First-principles data

CaIrZnAl intermetallic (Cmc2_1)
functional: r²SCAN
absolute value of eQV_zz/h at the zinc nucleus: 17.2 MHz
position of the highest-frequency peak in the zinc NQR spectrum: 4.90 MHz
EFG Vzz (Al): 3.19 ×10²¹ V/m²
Al-site field-gradient asymmetry parameter: 0.26
absolute value of eQV_zz/h at the aluminum nucleus: 11.3 MHz
position of the highest-frequency peak in the aluminum NQR spectrum: 3.35 MHz

TbDyS2Cl2 (Pmm2)
functional: r2SCAN+rVV10
in-plane me*: 0.77 mₑ
DOS effective mass md* of the conduction band: 0.92 mₑ
effective density of states in the conduction band at room temperature: 2.2e+19 cm⁻³
CB1–CB2 separation: 0.21 eV
hole effective mass mh*: 0.51 mₑ
effective hole mass in the layer plane: 0.34 mₑ

Ba3Mg2Zn4 intermetallic (C2/m)
functional: r²SCAN
interband ε2 at 3 eV: 7.4
interband ε2 at 5 eV: 2.9

Ga2SnI8 (gallium tin iodide) (C2/m)
functional: r2SCAN+rVV10
ΔE_hull: 17 meV per atom
energy of cohesion: 2.45 eV atom⁻¹
mass density: 4.42 g/cc
ΔEf with SOC: -0.514 eV atom⁻¹

cesium gadolinium sulfate (CsGd(SO4)2) (R32)
functional: r²SCAN
EFG Vzz (Cs): 7.63 ×10²¹ V/m²
Cs-site field-gradient asymmetry parameter: 0.00
absolute value of eQV_zz/h at the cesium nucleus: 0.633 MHz
position of the highest-frequency peak in the cesium NQR spectrum: 0.136 MHz
EFG Vzz (Gd): -14.1 ×10²¹ V/m²
Gd-site field-gradient asymmetry parameter: 0.00

Y2Ni2Sn intermetallic (P4/mbm)
functional: r²SCAN
ρ × λ (worst axis): 23.6 ×10⁻¹⁶ Ω m²

Sr2LaGe6 (strontium lanthanum germanide) (P6/mmm)
functional: r²SCAN
volume: 25.1 Å^3/atom

Hf4Ru3Cu intermetallic (Pmmm)
functional: r²SCAN
interband ε2 at 3 eV: 14
interband ε2 at 5 eV: 13